Calculated properties

formula & case & functional & r(Zr–Cl) (newly formed bond, product) [Å] \\
\hline
hydroxylated monoclinic ZrO2(001), with 7.5 bridging OH per nm² & etch step *Zr + *OH + HCl(g) → *Zr-Cl + H2O(g) (HCl turning OH into H2O), in-plane cell area of 1.07 nm² & r2SCAN+rVV10 & 2.55 \\